r2SCAN predicts that a WMnB2(111) slab (Amm2, orthorhombic) has a surface energy γ of 2.7 J/m^2.
r²SCAN+rVV10 gives an AgInSeS(20-1) slab (Cc, monoclinic) a surface energy γ of 0.5 J/m^2.
r2SCAN gives the (10-10) surface of Sc3Pd2In3 (P-62m) a surface energy γ of 1.2 J/m^2.
r2SCAN gives a HfNb3(001) slab (Immm, orthorhombic) a surface energy γ of 2.2 J/m^2.
r2SCAN gives a hexagonal MnNiGa(10-13) slab a surface energy γ of 1.6 J/m^2.
r²SCAN+rVV10 gives an AgMg2AlS4(010) slab (Pmn21, orthorhombic) a surface energy γ of 0.7 J/m^2.
r2SCAN gives a SrAl2As2O7(01-12) slab (R32, rhombohedral) a surface energy γ of 1.0 J/m^2.
PBEsol gives a BiSc2O2(101) slab (I4/mmm, tetragonal) a surface energy γ of 0.9 J/m^2.